DFT results

Ti6C3SO [C2]
functional: optB86b-vdW+U
remark: doubtful: it includes the strain energy of another functional's geometry
mixing energy relative to Ti₆C₃O₂ and Ti₆C₃S₂ in the C2/m structure: 54.31 meV/atom